First-principles data

| crystal | space group | functional | result |
|---|---|---|---|
| Co2PaU | P2221 | r²SCAN | current spin polarization P (majority minus minority) 0.0 %; minimum plasma energy ħω_p over all directions 2.27 eV; maximum plasma frequency over all directions 2.63 eV; ρ_0λ 17.3 10⁻¹⁶ Ω m²; resistivity times electron mean free path along the axis where the product is smallest 15.1 10⁻¹⁶ Ω m²; resistivity–mean free path product along the least favorable axis 20.1 10⁻¹⁶ Ω m² |
| Li3VO3 | R3m | r²SCAN | mass per unit volume 3.25 g/cm³; ΔE vs. competing phases 128 meV atom⁻¹; energy of cohesion 4.76 eV/atom |